Calculated properties

Q: What does r2SCAN give for cleavage on the (11-20) plane of LiTaO₃ (R3c) (LiNbO3-type structure, a cut that shares one atomic plane's atoms between the two sides, with Li and Ta outermost on both sides)?
A: The longitudinal elastic stiffness along the plane's normal is 249 GPa.